Calculated properties

| Crystal | Space group | System | Theory | Volume per atom [Å^3/atom] |
|---|---|---|---|---|
| orthorhombic CoNiSi2 | Pmn21 | m/n superlattice, m = 2, n = 2 | GFN1-xTB (tight binding) | 13.0 |
| monoclinic ZnSiSbAs | Pc | m/n superlattice, m = 2, n = 2 | r²SCAN | 24.4 |
| triclinic Ni2AlSiGe2 | P1 | - | PBEsol | 13.8 |
| monoclinic HfZrInN | P2/m | m/n superlattice, m = 1, n = 1 | PBEsol | 16.7 |
| rhombohedral Nb2RuPt3 | R-3m | - | PET-OMat-S (machine-learned potential) | 16.5 |
| tetragonal FrCsPtH2 | I4mm | m/n superlattice, m = 3, n = 3 | PBEsol | 25.4 |
| tetragonal CdHgSe2 | P-4m2 | m/n superlattice, m = 1, n = 1 | PBEsol | 28.6 |
| orthorhombic AuF2 | Immm | - | r²SCAN+D3(BJ) | 15.7 |